Computed values

LAK on r²SCAN geometries predicts that an In atom (neighbours O at 2.04, 2.11, 2.20 and 2.27 Å; nearest metal In at 3.09 Å; 2.08 Å from the defect) with the most spin in its sphere at an O vacancy (charge +1; the missing O was bonded to 3 In; nearest metals In at 2.1 Å, In at 2.2 Å, In at 2.3 Å, Zn at 2.9 Å and Ga at 3.4 Å) in a-InGaZnO₄ (cooling rate 3 K/ps) (remark: a learned potential made the glass; this form is never the stable one in HSE06) has a net s spin on the atom (in its PAW sphere) of 0.086 electrons, a net p spin on the atom (in its PAW sphere) of 0.049 electrons and a net d spin on the atom (in its PAW sphere) of 0.004 electrons. ωB97X-D3(BJ) predicts that gaseous CuCl(CNMe)⁻ (doublet, anion of: chloro(methyl isocyanide)copper) has a Hirshfeld charge on the Cu atom of 0.15 e, a Hirshfeld charge on the Cl atom of -0.56 e, a Hirshfeld charge on the methyl isocyanide ligand of -0.59 e, a Hirshfeld spin population on the Cu atom of 0.16, a Hirshfeld spin population on the Cl atom of 0.01 and a Hirshfeld spin population on the methyl isocyanide ligand of 0.83.